diamond-cubic Ge (Fd-3m, no. 227), C at a substitutional site adjacent to a single vacancy (C_Ge–V_Ge), at the measured lattice, charge -1, spin 1/2, about Cs symmetry, nucleus: Ge with 4 Ge at 2.44 to 2.46 Å, 5.8 Å from the atom with the most spin, mean of 2 alike by HSE06 (remark: sensitive to the k-mesh; the isotropic part lacks core polarization) → principal ⁷³Ge hyperfine value (smallest in size) -1.22 MHz, principal ⁷³Ge hyperfine value (middle in size) -1.46 MHz, principal ⁷³Ge hyperfine value (largest in size) -4.38 MHz